{"formula": "Ag5Al5Zn2", "sg": "C2/m", "xc": "r2SCAN", "formation enthalpy [eV/atom]": 0.01}
{"formula": "Cl3Fr2K5O2", "sg": "I4/mmm", "xc": "r²SCAN+rVV10", "formation enthalpy [eV/atom]": -1.73}
{"formula": "Rb4S4Sn", "sg": "P-43n", "xc": "r²SCAN+rVV10", "formation enthalpy [eV/atom]": -1.25}
{"formula": "CsAcW2O7", "sg": "P4/mmm", "xc": "r²SCAN+U", "formation enthalpy [eV/atom]": -2.64}
{"formula": "Ac2MgO6V", "sg": "R-3", "xc": "r²SCAN+U", "formation enthalpy [eV/atom]": -3.36}
{"formula": "La2S2Se", "sg": "Immm", "xc": "r²SCAN+rVV10", "formation enthalpy [eV/atom]": -2.38}
{"formula": "AlNbZn", "sg": "Amm2", "xc": "r2SCAN", "formation enthalpy [eV/atom]": -0.40}
{"formula": "Rh3Si2Y", "sg": "Imma", "xc": "r2SCAN", "formation enthalpy [eV/atom]": -1.13}